DFT results

[r²SCAN on HSE06 geometries] polar orthorhombic hafnia (space group Pca21), titanium incorporated on the hafnium sublattice complexed with a missing oxygen atom (TiHf–VO), charge -1, spin 1/2, on the O site with 4 Hf at a mean 2.18 Å, about C1 symmetry, nucleus: Hf with 6 O at 2.04 to 2.21 Å, 3.35 Å from the atom with the most spin (remark: hardly checked against measurements for such a metal; the electron may be partly the host's own; the isotropic part lacks core polarization): isotropic ¹⁷⁷Hf hyperfine coupling a = 1.79 MHz, axial ¹⁷⁷Hf hyperfine coupling b (A∥ = a + 2b) = 1.16 MHz
[PBEsol] diffusive transport of carbon along the Σ3[1-10](111) symmetric tilt GB in molybdenum (bcc) (remark: the same calculation in r2SCAN missed its lab check): segregation energy from its most stable site in bulk Mo (negative if bound) = -2.40 eV
[r²SCAN ΔSCF] Mo(110)/a-SiO2/Mo(110) stack with 1.8 extra O atoms per nm², O atom (bonded to 2 Si at 1.64 to 1.66 Å with an angle of 123°; 2.8 Å from the defect's centre; 3.2 Å into the amorphous SiO2 from the electrode's outer plane) at N on O's site (1.5 Å outside the electrode's outer plane) in a stack (remark: atoms' shifts narrowly missed their lab check; one small model of the interface; the stack has a lower, rebuilt form): core-level O 1s binding-energy shift (relative to the same atom without the defect) = -0.30 eV
[r²SCAN-D4/SMD//B3LYP-D4] water-mediated, AcOH-assisted scission of the Si–N bond in SiF3–N(SiH3)2 (silicon nitride cluster model) in aqueous solution, 3 further explicit waters, etchant at 1 mol/L, associative path (remark: this method missed its lab check; ωB97M-V's Si-N barriers are far below those from measured etch rates): Gibbs energy barrier at 25 °C (largest rise from the reactants or any minimum reached first) = 35.8 kJ/mol, log10 of the Eyring rate per bond in s⁻¹ (25 °C, 1 mol/L of etchant) = 6.5
[rev-vdW-DF2//r²SCAN+rVV10] uncovered MgO (100) crystal face, etch step COF2(g) → COF (on 1 Mg and 1 O) + F (on 2 Mg), with the surface's Mg-O parted (COF2 breaking its C-F bond), 1.41 nm² cell (remark: not checked against measurements; a lower path may exist; the path starts from an adduct; the saddle covers only a later part of the step; the saddle may be that of another motion): activation barrier (from the start of the path) = 0.63 eV, transition-state energy (relative to the separated reactants) = -0.64 eV
[r²SCAN on r²SCAN+rVV10 geometries] hydroxyl-covered wurtzite-type ZnO(0001) bearing 5.6 bridge-bonded OH groups per square nanometer, Al atom (in C4H10AlO; bonded to O and C, and to 2 O of the surface) of the adsorbed product of the step O-H* + AlMe2(OiPr) → O-AlMe(OiPr)* + CH4, coverage 0.92 per nm² (remark: the slab has an unscreened polarization field; the product may have lower forms): Bader charge of Al (ground state) = 2.42 e, Bader charge of Al (with the core hole, counting its charge) = 2.75 e, adsorbate's gain of Bader electrons with the core hole (which overstates the charge transfer) = 0.33
[DD-PBE0 on HSE06 geometries] HZO (space group Pc), scandium incorporated on the hafnium sublattice complexed with yttrium incorporated on the hafnium sublattice (ScHf–YHf), polar orthorhombic phase, Hf and Zr in alternate (001) planes, charge -1, spin 1/2, about C1 symmetry, nucleus: Zr with 7 O at 2.04 to 2.24 Å, 2.14 Å from the atom with the most spin (remark: this charge is never the stable one): quadrupole coupling eQVzz/h of ⁹¹Zr = 17.6 MHz, net spin on the atom (in its Voronoi cell) = -0.009 electrons
[r2SCAN] P substituting for Ta in amorphous Ta4N, mean over sites (remark: a learned potential made the glass): Bader charge of P = -1.48 e, Bader volume of P = 19.2 Å³, magnetic moment of P = 0 μB, distance from P to its nearest atom = 2.48 Å
[r²SCAN+rVV10] TiO2 (α-PbO2 prototype, 12 f.u.) with 4 Mg-for-Ti and 8 Sb-for-Ti substitutions, lowest arrangement found, stress-free, space group P-1 (remark: not checked against measurements; the α-PbO2-type cell's phonons weren't tested): mean bond length of Sb = 1.987 Å, effective coordination number of Sb = 5.8, mean bond length of Mg = 2.067 Å, effective coordination number of Mg = 5.9
[rev-vdW-DF2//r²SCAN+rVV10] fluorinated (111) surface of cubic bixbyite In2O3, 3.4 F atoms/nm², ligand transfer F* + SiHCl(CH3)2 → H* + SiFCl(CH3)2, which hands H to a top In atom (originally bonded to 3 O and 3 F), 1.78 nm² cell (remark: r2SCAN+rVV10 missed its lab check on barriers; the reagent may bind far more strongly at the surface's O): activation barrier (from the adsorbed state) = 0.89 eV, overall barrier (largest rise from any state to a later one, desorption included) = 0.89 eV
[r2SCAN] zinc-blende boron arsenide, carbon incorporated on the arsenic sublattice (CAs), charge -1, Td symmetry, local vibrational mode: the 3rd highest of 4, mostly of atoms other than the defect's C, degenerate, in a phonon gap (remark: its lab check passed, but had no case like this): harmonic wavenumber = 558 cm-1, harmonic wavenumber (64-site cell, one k-point) = 565 cm-1
[LDA] tetragonal P42/nmc HfO2 containing 12.5 Y atoms per 100 cation sites and 3.12 compensating vacancies per 100 O sites (dopants successively filling adjacent cation sheets normal to the polar phase's [010] direction), stress-free, Hf28Y4O62 cell (remark: not checked against measurements; the tetragonal cell is distorted, and is tetragonal only on average): theoretical band gap (counting any defect levels) = 4.2 eV